Calculated properties

[r²SCAN+rVV10] glassy phosphosilicate network of composition Si32P4O74 with 0.125 P atoms per Si, reaction P-O + H2S → P-SH + H-O of one molecule with one P-O bond, at one 1.55 Å bond picked as typical, with the attacked P bonded to 4 O, and the leaving O to 1 P and 1 Si at an angle of 152° to the bond (remark: the glass is a bond-switching model; other bonds change too; the highest of 2 saddles; a higher saddle may lie on the way): ZPE of the transition state minus that of the free gas and the empty glass = 0.09 eV
[r²SCAN+rVV10] amorphous La2O3, reaction La-O + H2 → La-H + H-O of one molecule with one La-O bond, at one 2.39 Å bond picked for a low transition state and for a low product, with the attacked La bonded to 6 O, and the leaving O to 3 La at angles of 105° and 106° to the bond (remark: a learned potential made the glass; the attacked bond doesn't fully break): ZPE of the transition state minus that of the free gas and the empty glass = 0.10 eV
[r²SCAN+rVV10] non-crystalline SiO2 with 1 mol of OH per 6 mol of Si (simulation cell Si36O75H6), reaction Si-OH + HBr → Si-Br + H2O of one molecule with one Si-OH bond, at one 1.61 Å bond picked as typical, with the attacked Si bonded to 4 O, and the leaving O to 1 H and 1 Si at an angle of 121° to the bond (remark: the glass is a bond-switching model; the highest of 2 saddles; includes a lasting rearrangement of the glass; a higher saddle may lie on the way): ZPE of the transition state minus that of the free gas and the empty glass = 0.12 eV
[r²SCAN+rVV10] amorphous Nb2O5, reaction Nb-O + NH3 → Nb-NH2 + H-O of one molecule with one Nb-O bond, at one 2.01 Å bond picked as typical, with the attacked Nb bonded to 5 O, and the leaving O to 3 Nb at angles of 105° and 124° to the bond (remark: a learned potential made the glass; other bonds change too; rough, as the saddle's unstable mode wasn't resolved): ZPE of the transition state minus that of the free gas and the empty glass = 0.14 eV
[r²SCAN+rVV10] a-Si3N4 surface model with 4.3 NH2 sites and 4.3 NH sites per nm², etch step (*N)2(*NH)SiF + HF(g) + HF(g) → (*N)2SiF2 + *NH2 + HF(g) (HF breaking the Si-N back bond (to *NH), with a second HF as the proton's relay), at the Si that starts bonded to F at 1.61, N at 1.70, N at 1.78 and N at 1.82 Å, whose 1.70 Å bond breaks, 1.16 nm² cell (remark: one patch of a glass that a learned potential made; one site of one small amorphous model; the saddle covers only a later part of the step; the surface is metastable, as it has a lower form): zero-point energy difference, transition state minus isolated reactants = 0.19 eV
[r²SCAN+rVV10] a-Ta3N5, reaction Ta-N + H2S → Ta-SH + H-N of one molecule with one Ta-N bond, at one 2.09 Å bond picked as typical, with the attacked Ta bonded to 5 N, and the leaving N to 4 Ta at angles of 97°, 99° and 148° to the bond (remark: a learned potential made the glass; other bonds change too; the attacked bond doesn't fully break): ZPE of the transition state minus that of the free gas and the empty glass = 0.10 eV, ΔE_ZPE for the reaction (starting from the free gas and the empty glass) = 0.17 eV
[r²SCAN+rVV10] non-crystalline SiOCN with 11 atom % H (represented by Si40O40N18C10H14), reaction Si-N + CH3OH → Si-OCH3 + H-N of one molecule with one Si-N bond, at one 1.78 Å bond picked as typical, with the attacked Si bonded to 1 O, 2 N and 1 C, and the leaving N to 3 Si at angles of 109° and 126° to the bond (remark: the glass is a bond-switching model; the attacked bond doesn't fully break; a higher saddle may lie on the way): ZPE of the transition state minus that of the free gas and the empty glass = -0.01 eV
[r²SCAN+rVV10] a-InGaZnO4, reaction In-O + H2S → In-SH + H-O of one molecule with one In-O bond, at one 2.12 Å bond picked as typical, with the attacked In bonded to 5 O, and the leaving O to 4 In at angles of 90°, 99° and 117° to the bond (remark: a learned potential made the glass; other bonds change too; the attacked bond doesn't fully break): ZPE of the transition state minus that of the free gas and the empty glass = 0.05 eV, ΔE_ZPE for the reaction (starting from the free gas and the empty glass) = 0.18 eV
[r²SCAN+rVV10] a-GeO2, reaction Ge-O + HBr → Ge-Br + H-O of one molecule with one Ge-O bond, at one 1.75 Å bond picked as typical, with the attacked Ge bonded to 4 O, and the leaving O to 2 Ge at an angle of 135° to the bond (remark: a learned potential made the glass; other bonds change too; the highest of 2 saddles; rough, as the saddle's unstable mode wasn't resolved; the attacked bond doesn't fully break): ZPE of the transition state minus that of the free gas and the empty glass = 0.15 eV
[r²SCAN+rVV10] clean SrO-terminated (001) surface of tetragonal SrTiO3, etch step SOCl2(g) → Cl (on 4 Sr) + SOCl (on 1 O and 3 Sr), with the surface's Ti-O, Sr-O, Sr-O and Sr-O parted (SOCl2 breaking its S-Cl bond), 1.21 nm² cell (remark: the saddle covers only a later part of the step; the saddle may be that of another motion): zero-point contribution to the energy of the transition state above the separated reactants = 0.05 eV
[r²SCAN+rVV10] amorphous SiBCN with 8% H (modelled as Si28B24N54C8H10), reaction Si-N + CH3OH → Si-OCH3 + H-N of one molecule with one Si-N bond, at one 1.79 Å bond picked as typical, with the attacked Si bonded to 4 N, and the leaving N to 3 Si at angles of 114° and 132° to the bond (remark: the glass is a bond-switching model; other bonds change too; this glass's gap and easiest reactions may be those of defects; the attacked bond doesn't fully break): ZPE of the transition state minus that of the free gas and the empty glass = -0.01 eV, ΔE_ZPE for the reaction (starting from the free gas and the empty glass) = 0.12 eV
[r²SCAN+rVV10] Si40O70 model of amorphous SiOₓ with x = 1.75, reaction Si-Si + NH3 → Si-NH2 + H-Si of one molecule with one Si-Si bond, at one 2.37 Å bond picked for a low transition state, with the attacked Si bonded to 2 O and 2 Si, and the leaving Si to 3 O and 1 Si at angles of 103°, 112° and 117° to the bond (remark: the glass is a bond-switching model; other bonds change too): ZPE of the transition state minus that of the free gas and the empty glass = -0.05 eV, ΔE_ZPE for the reaction (starting from the free gas and the empty glass) = 0.09 eV
[r²SCAN+rVV10] a-Si:H with 10 at.% H (H12Si108 model), reaction Si-Si + HBr → Si-Br + H-Si of one molecule with one Si-Si bond, at one 2.33 Å bond picked for a low transition state, with the attacked Si bonded to 4 Si, and the leaving Si to 4 Si at angles of 89°, 111° and 134° to the bond (remark: a learned potential made the glass; other bonds change too; some cells of the glass have a lower form; the attacked bond doesn't fully break): ZPE of the transition state minus that of the free gas and the empty glass = -0.03 eV, ΔE_ZPE for the reaction (starting from the free gas and the empty glass) = 0.05 eV
[r²SCAN+rVV10] H-free a-SiO_xC_y with 9 at.% C (cell composition Si42C10O64), reaction Si-O + H2S → Si-SH + H-O of one molecule with one Si-O bond, at one 1.66 Å bond picked as typical, with the attacked Si bonded to 3 O and 1 C, and the leaving O to 2 Si at an angle of 129° to the bond (remark: the glass is a bond-switching model; rough, as the saddle's unstable mode wasn't resolved; a higher saddle may lie on the way): ZPE of the transition state minus that of the free gas and the empty glass = 0.16 eV
[r²SCAN+rVV10] a-SnO2, reaction Sn-O + H2O → Sn-OH + H-O of one molecule with one Sn-O bond, at one 2.22 Å bond picked as typical, with the attacked Sn bonded to 7 O, and the leaving O to 3 Sn at angles of 113° and 139° to the bond (remark: a learned potential made the glass; the attacked bond doesn't fully break): ZPE of the transition state minus that of the free gas and the empty glass = 0.12 eV
[r²SCAN+rVV10] hydroxylated α-cristobalite SiO2(101) (4.9 OH/nm², single silanols), etch step (*O)2(*S)SiF + HF(g) + NH3(g) → (*O)2SiF2 + *SH + NH3(g) (HF breaking the Si-S back bond, with NH3 as the proton's relay; S in place of one of the site's O neighbours), 1.63 nm² cell: zero-point energy difference, transition state minus isolated reactants = 0.11 eV, ZPE correction to the reaction energy (separated reactants → separated products) = 0.06 eV